Computed values

According to HSE06 hybrid DFT, AlPtSr2O6 in R-3m, no. 166 has a calculated single-spin-channel band gap of 3.75 eV.
At the r²SCAN+rVV10 level, Rb2VS3 in Cmcm shows an E_f of -1.37 eV per atom.
At the r2SCAN meta-GGA level, U4PSe3 in P2/m, no. 10 shows an average Bader charge of U of 1.53 e, an average Bader charge of P of -1.80 e and an average Bader charge of Se of -1.44 e.
At the r²SCAN+rVV10 level, C34H44 in P-1, no. 2 shows a hull distance of 78 meV atom⁻¹, an atomization energy per atom of 4.78 eV per atom and a mass density of 1.19 g/cm³.
According to r2SCAN meta-GGA, La3AgZn in Cmcm has a n(La 5d) per atom summed over filled states of 2.4, a normalized first moment of the occupied La 5d projected density of states about E_F of -1.31 eV, a n(La 4f) per atom summed over filled states of 0.1, a normalized first moment of the occupied La 4f projected density of states about E_F of -0.98 eV, a n(Ag 4d) per atom summed over filled states of 9.7 and a normalized first moment of the occupied Ag 4d projected density of states about E_F of -5.05 eV.
At the r2SCAN meta-GGA level, TiRuSb in Pnma shows a d_NN(Ru–Sb) of 2.60 angstrom and a d_NN(Ti–Ru) of 2.72 angstrom.
According to r²SCAN+U, CuBiTeO6 in P42nm, no. 102 has an E_f of -1.02 eV per atom.
According to r2SCAN meta-GGA, Cu9PdNi2 in P4/mmm, no. 123 has an elastic modulus c11 of 214 GPa, an elastic modulus c12 of 155 GPa, an elastic modulus c13 of 158 GPa, an elastic modulus c33 of 208 GPa, an elastic modulus c44 of 87.8 GPa and an elastic modulus c66 of 89.5 GPa.
At the r2SCAN meta-GGA level, ZnPdHf4 in Cmmm, no. 65 shows an elastic modulus c11 of 186 GPa, an elastic modulus c12 of 107 GPa, an elastic modulus c13 of 96.5 GPa, an elastic modulus c22 of 174 GPa, an elastic modulus c23 of 110 GPa and an elastic modulus c33 of 186 GPa.
At the HSE06 hybrid DFT level, Lu2O5C in Cmcm, no. 63 shows a calculated minimum direct energy gap of 6.29 eV and a calculated band gap with SOC of 6.24 eV.
At the r2SCAN meta-GGA level, GaMg4Si3 in Pmm2, no. 25 shows a lightness in the CIE L*a*b* color space of 74, a redness (a*) of 0.00, a CIELAB b* (+ yellow, − blue) of -9 and a C* of 9.
At the r²SCAN+U level, PtCoLa2O6 in R-3, no. 148 shows a bulk elastic modulus of 171 GPa.
According to r2SCAN meta-GGA, ScMn4Ge6 in I-42m has a cell volume per atom of 16.1 Å³/atom.
According to r2SCAN meta-GGA, half-Heusler NiScSb in F-43m, no. 216 has a Pugh's ductility index (B/G) of 1.52, a longitudinal sound velocity of 5.64 km/s, a shear-wave speed c_s of 3.34 km/s, an average speed of sound of 3.70 km/s, a characteristic Debye temperature Θ of 414 K and a lower limit of lattice thermal conductivity of 0.97 W/(m·K).
According to r²SCAN+U, NiBa2Te3O12 in R-3m, no. 166 has a highest spin moment in any atom-centred sphere of 1.71 μB.
According to r²SCAN+rVV10, Zn2LaCsBr8 in R-3, no. 148 has a cell volume per atom of 33.0 Å³/atom.
According to r2SCAN meta-GGA, AlIrCaSi2 in I-4m2, no. 119 (remark: metallic, and in good metals electrons carry most of the heat) has a Pugh's ductility index (B/G) of 1.77, a longitudinal sound velocity of 5.92 km/s, a shear-wave speed c_s of 3.36 km/s, an average speed of sound of 3.74 km/s, a characteristic Debye temperature Θ of 434 K and a lower limit of lattice thermal conductivity of 1.1 W/(m·K).
According to r2SCAN meta-GGA, AgPd8 in I4/mmm, no. 139 has a 400–700 nm absorption cross section per volume of a sphere in water in the small-particle limit of 17 μm²/μm³ and a 700–1350 nm absorption cross section per volume of a sphere in water in the small-particle limit of 3.4 μm²/μm³.
At the r²SCAN+rVV10 level, Mg2Ba3P4 in C2/m, no. 12 shows a n(Ba 5p) per atom summed over filled states of 6.0, a normalized first moment of the occupied Ba 5p projected density of states about E_F of -13.58 eV, a n(P 3p) per atom summed over filled states of 4.7 and a normalized first moment of the occupied P 3p projected density of states about E_F of -2.32 eV.
At the r2SCAN meta-GGA level, Ti2GaAl5 in Pbam shows an electric field gradient V_zz at Ti of -0.56 ×10²¹ V/m², a Ti quadrupolar asymmetry parameter η_Q of 0.10, a Ti quadrupolar coupling constant C_Q (absolute value) of 3.34 MHz, a highest Ti NQR frequency of 0.715 MHz, an electric field gradient V_zz at Ga of 4.97 ×10²¹ V/m² and a Ga quadrupolar asymmetry parameter η_Q of 0.03.
According to r2SCAN meta-GGA, Zr2Mn3 in Fdd2 has a local magnetic moment on Zr of -0.64 μB.
According to r²SCAN+rVV10, Rb3FeS3 in P21/c has a m_e* of 45.00 m0.
According to r2SCAN meta-GGA, KCu3O10As2 in C2/m, no. 12 has a Pugh's ductility index (B/G) of 2.70, a longitudinal sound velocity of 4.23 km/s, a shear-wave speed c_s of 2.11 km/s, an average speed of sound of 2.37 km/s, a characteristic Debye temperature Θ of 299 K and a lower limit of lattice thermal conductivity of 0.84 W/(m·K).
According to r2SCAN meta-GGA, TaCdSbO6 in P-31c, no. 163 has an average Bader charge of Cd of 1.45 e, an average Bader charge of Ta of 3.02 e, an average Bader charge of Sb of 3.07 e and an average Bader charge of O of -1.26 e.